DFT results

Q: What does rev-vdW-DF2 give for the band of the Si-O stretch of O bonded to C and Si (mixed with the O-C stretch of CH3 bonded to O; motion of the slab's own bonds; 8 modes per cell) on (101) surface of α-cristobalite SiO₂ with 4.9 OCH₃ groups per nm² (cell area 1.6 nm²) (remark: such values missed their lab check in r2SCAN+rVV10; less sure, as it couples to atoms that were held)?
A: The mean harmonic wavenumber weighted by IR intensity is 806 cm-1.